Simulation summary

niobium monophosphide (space group P6_3/mmc, no. 194) / GGA-PBEsol / transverse acoustic velocity v_T in polycrystalline form 4.169 km s⁻¹ / Debye temperature (elastic) 553.2 K
YVAl6 (space group Cmmm), Amm2 order with 80% unlike pairs / PET-OMAD-S (machine-learned potential) / transverse acoustic velocity v_T in polycrystalline form 4.087 km s⁻¹ / Debye temperature (elastic) 527.6 K